Q: What does r2SCAN+rVV10 give for an orthorhombic (Pca2_1) Hf₀.₅Zr₀.₅O₂(001) ferroelectric capacitor with Mo(110) electrodes at zero bias (8 cation planes thick, ordered alloy, bcc Mo strained to fit the film, abrupt single-domain model, polarization counted from cubic fluorite, with Al in place of the metal of the electrode's first plane at its top interface, polarized toward the top interface, at the interface that the polarization points away from) (remark: not checked against measurements)?
A: The areal density of contacts from the film's Zr to the electrode's Mo is 13.9 per nm², the shortest length of contacts from the film's Zr to the electrode's Mo is 2.94 Å and the mean length of contacts from the film's Zr to the electrode's Mo is 3.38 Å.

Task: estimate the r2SCAN+rVV10 result for an orthorhombic (Pca2_1) ZrO₂(001) ferroelectric capacitor with Mo(110) electrodes at zero bias (8 cation planes thick, bcc Mo strained to fit the film, abrupt single-domain model, polarization counted from cubic fluorite, with 1 O removed for each outermost cation at its top interface, polarized toward the top interface, at the interface that the polarization points toward) (remark: not checked against measurements; the film reconstructed here).
Answer: areal density of contacts from the film's Zr to the electrode's Mo 33.8 per nm², shortest length of contacts from the film's Zr to the electrode's Mo 2.68 Å and mean length of contacts from the film's Zr to the electrode's Mo 3.27 Å